Simulation summary

an O vacancy near the interface of amorphous Al2O3 on amorphous SiO2, 1.4 Å into the amorphous SiO2 from interface 2, at a site bonded to 1 Al + 1 Si by HISS (remark: one site in one model; a metastable level in HSE06; not converged with the cell's size; the same calculation in HSE06 missed its lab check) => (+2/+1) charge transition level above the a-Al2O3 VBM 4.42 eV, (+1/0) charge transition level above the a-Al2O3 VBM 3.01 eV
polar o-phase (Pca21) ZrO2 (010) film with 4 layers of metal ions and vacuum on both sides, polar c axis, bare surfaces by HSE06 on r2SCAN+rVV10 geometries (remark: not checked against measurements; the k-mesh can miss a band edge) => electron affinity from the bulk CBM, averaged over both surfaces 2.89 eV
gas-phase DI channel e⁻ + Hf(O)H → 2e⁻ + HfH⁺ + O by CCSD(T)//ωB97X-D3(BJ) (remark: not checked against measurements) => thermodynamic energy threshold E_thr at 0 K 14.58 eV
the gas-phase reaction MoF5(OH) → MoF5 + OH by CCSD(T)//PBE0-D3(BJ) (remark: not checked against measurements) => bond dissociation energy at 298 K (as an enthalpy) 273.9 kJ mol⁻¹
decomposition of adsorbed CH3CO to adsorbed CH3 and adsorbed CO on the Ni(111) surface by optB88-vdW//rev-vdW-DF2 (remark: not checked against measurements) => reaction energy relative to isolated adsorbed species, without coadsorbate interactions -0.60 eV
Ru(0001), with a quarter layer of O in hcp hollows (2×2), reaction Ru(EtCp)2 → C14H17Ru* + H* (by C-H scission, with the H going to the surface's O; Ru(EtCp)2 = bis(ethylcyclopentadienyl)ruthenium), 1.01 nm² cell by r2SCAN+rVV10 (remark: not checked against measurements) => reaction energy from the separated reactants to the adsorbed products, with the surface annealed -1.55 eV
amorphous Al2O3 film surface with an areal OH density of 7.2/nm², MoCl5 adsorbed on a full inhibitor layer of benzenethiol (bound by PhSH + OH* → C6H5S* + H2O; 2.7 per nm²), less one molecule per cell,, 1.11 nm² surface unit cell by transition-state theory on rev-vdW-DF2//r2SCAN+rVV10 (remark: not checked against measurements; one patch of a glass that a learned potential made; the slab has a lower form; with estimated vibrations) => Arrhenius activation energy E_a,des for desorption of the intact molecule, T = 400 °C 1.45 eV, decadic logarithm of the molecular desorption rate constant in s⁻¹ at 250 °C 5.5, decadic logarithm of the molecular desorption rate constant in s⁻¹ at 400 °C 8.6, decadic logarithm of the molecular desorption rate constant in s⁻¹ at 550 °C 10.5
InGaZnO4 (P2/m), interstitial F, with its cations ordered, net spin 1 μB at charge 0 and 0 μB at charge -1 by HISS (remark: one vibration describes it poorly; such barriers missed their lab check, and real ones can be far lower) => classical activation energy for electron capture at charge 0, from the CC diagram 0.04 eV
Cu (copper) (Fm-3m), vacancy-trapped boron, B coordinated by 12 Cu by RPBE on rescaled r2SCAN geometries (remark: not checked against measurements) => binding energy E_b between the vacancy and the B interstitial (zero-point vibrations omitted, positive if binding is favourable) 0.58 eV, trapping energy of interstitial boron at the vacancy (positive if trapping is favourable, including r2SCAN zero-point energy) 0.67 eV
Si(100)(2×1)-H, one H atop each dimer atom, etch step (*Ge)2(*GeH)SiF + HF(g) + H2O(g) → (*Ge)(*GeH)SiF2 + *GeH + H2O(g) (HF breaking the Si-Ge back bond, with H2O as the proton's relay; Ge in place of three of the site's Si neighbours), surface unit cell of 1.18 nm² by rev-vdW-DF2//r2SCAN+rVV10 (remark: not checked against measurements) => coadsorption energy of the two molecules before reaction (negative = bound) -0.78 eV, ΔE_rxn (separated reactants → separated products) -0.63 eV, energy of the adsorbed product state with respect to the separated reactants -0.92 eV, ΔE_des of the gaseous product 0.29 eV
gaseous Ge(NCO)4, name: tetrakis(isocyanato)germane by PBE0-D3(BJ)//ωB97X-D3(BJ) (remark: not checked against measurements) => vertical ionization energy 10.91 eV, adiabatic IE 10.67 eV, electron affinity E(optimized neutral) − E(optimized anion) 1.71 eV, anion vertical electron detachment energy (VEDE) 3.82 eV
dissociative electron ionisation of isolated RuI2(CO) (products: RuI2, CO⁺, 2 e⁻) by ωB97M-V//ωB97X-D3(BJ) (remark: not checked against measurements) => thermodynamic energy threshold E_thr at 0 K 15.60 eV
GaN (gallium nitride), Pd-for-Ga substitution (PdGa), spin state with total moment 3 μB for defect charge 0 and 2 μB for defect charge -1 by DD-r2SCAN (remark: such values missed their lab check) => structural relaxation energy of the q = 0 state from the atomic positions of the q = -1 state 0.48 eV, Huang–Rhys factor on the q = 0 potential energy surface, starting from the q = -1 structure 9.5, ħΩ (charge 0, 0/-1 configuration coordinate) 42 meV, structural relaxation energy of the q = -1 state from the atomic positions of the q = 0 state 0.49 eV, Huang–Rhys factor on the q = -1 potential energy surface, starting from the q = 0 structure 10, ħΩ (charge -1, 0/-1 configuration coordinate) 41 meV
Al-site Co at the coincidence interface of Al3Sc(111) on O-terminated α-quartz SiO2(0001), most favorable segregation site, 1 solute per 0.87 nm², supercell with 3:4 surface cells, rotation angle 30°, in-plane strains in SiO2 of 1.7% and 1.7% by r²SCAN (remark: an idealized interface, with no sites tried inside the SiO2; the partner has distorted; a lower structure may exist) => distance between the cobalt solute and its closest aluminum neighbor 2.24 angstrom, Bader charge on the Co solute atom -4.05 e, Hirshfeld magnetic moment of the Co solute 0.00 Bohr magnetons, V_Vor(Co solute) 13.4 Å3
Fe (iron) (Im-3m), cleavage fracture on a (110) plane decorated with Sn_Fe substitutional defects, tin sheet concentration 4.55/nm², equivalent to 1 in every 4 primitive planar cells, neutral supercell, split at an interlayer distance of 1.97 Å by r2SCAN on rescaled PBEsol geometries (remark: not checked against measurements) => ideal work of separation to form two relaxed surfaces 3.69 J/m^2
monoclinic HfO2 (P21/c), S on O's site, on the O site with 3 Hf neighbours at a mean 2.08 Å, net spin 1 μB at charge +1 and 0 μB at charge 0 by r²SCAN (remark: it has rearranged away from the named sites; one charge is never the lowest (negative U); such values missed their lab check) => 0 K emission peak width (FWHM) for capture of a CBM electron by the +1 charge state 0.57 eV
non-crystalline In2O3, O atom (bonded to 4 In; 3.57 Å from the defect) at an O vacancy (charge +2; the missing O was bonded to 4 In; nearest metals In at 1.9 Å, In at 2.3 Å, In at 2.6 Å, In at 2.8 Å and In at 3.0 Å) by LAK on r2SCAN geometries (remark: such values missed their lab check; a learned potential made the glass) => ¹⁷O NMR quadrupolar coupling parameter C_Q 2.26 MHz
amorphous Si3N4 with 4.3 NH2 and 4.3 NH per nm², reaction [C4H7O2]* + Hf(NMe2)4 → NMe2* + [C4H7O2]Hf(NMe2)3 (Hf(NMe2)4 = tetrakis(dimethylamido)hafnium) at a full inhibitor layer of butanoic acid (bound by nPrCOOH + NH2* → C4H7O2* + NH3; 4.3 per nm²), less one molecule per cell,, 1.16 nm² cell by ωB97M-V//r2SCAN+rVV10 (remark: not checked against measurements; its edge-sharing tetrahedra may be unusually reactive; one patch of a glass that a learned potential made; the slab has a lower form) => ΔE_r for forming the adsorbed products from the non-interacting reactants -1.49 eV, ΔE_rxn (separated reactants → separated products) -0.35 eV
the aqueous cleavage of the Ge-Si bond of Ge(SiH3)2F-SiH3 (a cluster model of SiGe) by HF2⁻, 3 further explicit waters, etchant at 1 mol/L, direct path with no adduct by LC-ωPBE-D3(BJ)/SMD//B3LYP-D4 (remark: this method missed its lab check; the change with temperature is unreliable; ωB97M-V's barriers for Ge and SiGe are far above those from measured etch rates) => base-10 logarithm of the per-bond Eyring rate in s⁻¹ at 80 °C and an etchant concentration of 1 mol L⁻¹ -12.2
wurtzite Al0.75Sc0.25N containing 2.08 at.% boron relative to total cations, zero stress, one Al35Sc12BN48 SQS supercell, coherent switching path through the planar layered-hexagonal structure by HSE06 on r2SCAN+rVV10 geometries (remark: not checked against measurements) => ΔE_sw (switching barrier) 118.2 meV per formula unit
the gas-phase reaction SnBr4 + NH3 → SnBr3(NH2) + HBr by transition-state theory on r2SCAN-D4//PBE0-D3(BJ) (remark: not checked against measurements; the saddle lies below the separated products; the barrier from the reactants' complex may be much higher) => decadic logarithm of the rate per molecule (s⁻¹) at T = 200 °C with 100 Pa of the co-reactant -3.4, decadic logarithm of the rate per molecule (s⁻¹) at T = 300 °C with 100 Pa of the co-reactant -2.2, decadic logarithm of the rate per molecule (s⁻¹) at T = 400 °C with 100 Pa of the co-reactant -1.4
ScCl (R-3m) by rev-vdW-DF2 (remark: not checked against measurements; open d shells are described poorly without a U) => free energy of formation at 200 °C from solid scandium and Cl2 gas at 1 bar, with harmonic phonons -1.372 eV per atom, free energy of formation at 300 °C from solid scandium and Cl2 gas at 1 bar, with harmonic phonons -1.333 eV per atom, free energy of formation at 400 °C from solid scandium and Cl2 gas at 1 bar, with harmonic phonons -1.294 eV per atom
a 6-atom W cluster on Rh(111), unreacted with the surface by GGA-PBEsol (remark: the same calculation in r2SCAN+rVV10 missed its lab check; a larger cell may hold a lower, longer shape) => energy of the heaped or upright form less the flat-lying form 0.67 eV
gas-phase reaction Hf(CH3O)(MeCp)2(CH3) + C6H5OH → Hf(OC6H5)(CH3O)(MeCp)2 + CH4, second reactant: a molecular model of a phenolic hydroxyl; surface modeled: an oxidised carbon mask, or a resist by PW6B95-D3(BJ)//ωB97X-D3(BJ) (remark: not checked against measurements) => H(TS) − H(separated reactants) at 298 K on the singlet (S = 0) surface 25.0 kJ mol⁻¹
amorphous SiO2 film surface with an areal OH density of 4.1/nm², reaction OH* + OctPO3H2 → C8H18O3P* + H2O (OctPO3H2 = octylphosphonic acid), 2.90 nm² periodic slab, gas held at 10 Pa by transition-state theory on optB88-vdW//r2SCAN+rVV10 (remark: r2SCAN+rVV10 missed its lab check on sticking probabilities; one patch of a glass that a learned potential made; the slab has a lower form; with estimated vibrations) => Arrhenius E_a of the reaction from the adsorbed state at 250 °C 1.05 eV, lg(k/s⁻¹) for the reaction starting from the adsorbed state, 250 °C 1.6, common logarithm of the rate coefficient for the reverse process (per second) at 250 °C 7.0, log10 of the reactive sticking coefficient at 250 °C -1.0
a-HfO2/a-InGaZnO4 interface with a nearby oxygen vacancy, 0.5 Å into the amorphous InGaZnO4 from interface 2, total charge +1, reaction: H in the O vacancy → the vacancy + H on a nearby anion by r2SCAN + transition-state theory with a kT/h prefactor (remark: one path at one site in one model; the products have a lower arrangement; not checked against measurements) => common logarithm of the zero-point-corrected back-reaction rate in s⁻¹ at 125 °C 10.0, common logarithm of the zero-point-corrected back-reaction rate in s⁻¹ at 400 °C 11.4
oxygen vacancy near the HfO2/Si(001) interface, depth 4.2 Å in a-HfO2 from interface 2, the lower face of Si(001), with 3 Hf nearest neighbours by TASK (remark: one site in one model; one charge is only metastable; the defect moves or rebonds away from this site; not converged with the cell's size; a lower structure may be missing; the same calculation in HSE06 missed its lab check) => Fermi energy relative to the Si VBM at which charge states +2 and +1 are equally stable 2.35 eV, Fermi energy relative to the Si VBM at which charge states +2 and 0 are equally stable 1.61 eV
the aqueous equilibrium [Cu(H2O)6]²⁺ + NH3 ⇌ [Cu(NH3)(H2O)4]²⁺ + 2 H2O by PBE0-D3(BJ)/SMD//B3LYP-D4 with no outer waters (remark: the same calculation in ωB97M-V/SMD missed its lab check; the method's mean absolute error on like measurements is 8.8 log units) => log K for binding at 25 °C 8.6
a-InGaZnO (In:Ga:Zn = 1:1:2), O atom (neighbours Ga at 1.87 Å (which has 3 O), Zn at 2.01 Å (4 O), Zn at 2.01 Å (4 O), In at 2.14 Å (6 O); 2.82 Å from the defect) at an O vacancy (charge +1; the missing O was bonded to 2 Ga and 1 Zn; nearest metals Ga at 1.5 Å, Ga at 1.8 Å, Zn at 2.0 Å, In at 3.2 Å and Zn at 3.2 Å) by r²SCAN (remark: not checked against measurements; a learned potential made the glass; the structure isn't a minimum in HSE06; this form is never the stable one in HSE06) => isotropic component of the ¹⁷O hyperfine tensor -34.6 MHz, smallest-magnitude principal value of the ¹⁷O hyperfine tensor -21.6 MHz, intermediate-magnitude principal value of the ¹⁷O hyperfine tensor -21.8 MHz, oxygen-17 principal hyperfine parameter A of largest magnitude -60.3 MHz
SiMeCl3 adsorbed on bare TiN(100), molecular adsorption, coverage 0.86 nm⁻² by r2SCAN+rVV10 (remark: this method missed its lab check; at best metastable, as a reacted form is lower in r2SCAN+rVV10) => binding energy to the surface (negative if bound) -1.78 eV
amorphous ternary oxide containing indium and zinc in a mole ratio of 1 to 2, O atom (bonded to 2 In and 2 Zn; 2.70 Å from the defect) at an O vacancy holding two H (charge 0; as two H on metals; the missing O was bonded to 2 In and 2 Zn; nearest metals Zn at 1.9 Å, In at 2.1 Å, In at 2.2 Å, Zn at 3.0 Å and Zn at 3.3 Å) by r²SCAN (remark: not checked against measurements; a learned potential made the glass; with the core hole its sign may differ) => O 1s binding energy shift in the initial-state approximation, relative to the O mean in the pristine film 0.19 eV, O 1s binding energy shift in the initial-state approximation, relative to the same atom without the defect 0.12 eV
clean (001) surface of germanium with 2×1 periodicity, reaction Si2H6(g) → Si2H5* + H* (dissociative adsorption) at the two atoms of one dimer (bare Ge and bare Ge), surface cell area 2.56 nm² by rev-vdW-DF2//r2SCAN+rVV10 (remark: r2SCAN+rVV10 missed its lab check on barriers) => E_a from the adsorbed state 0.57 eV, TS energy vs. separated reactants 0.14 eV, reverse activation energy 1.55 eV, energetic span of the reaction path (largest rise from any state to a later one) 0.57 eV